Simulation summary

compound & symmetry & case & functional & result \\
\hline
Mg5SSe4 & Immm, No. 71 & under 2 GPa pressure & PET-OMAD-S (machine-learned potential) & cell volume per atom 19.1 Å^3/atom \\
SnGe & P3m1 & - & HISS & cell volume per atom 27.8 Å^3/atom \\
InGaAlN3 & P3m1, No. 156 & - & PET-MAD-S 1.6+D3(BJ) (machine-learned potential) & B0 180 GPa \\
CsVS2 & C2/c & -3% uniaxial strain along [010] & HSE06 hybrid DFT & highest spin magnetic moment among all atomic sites 0.015 Bohr magnetons \\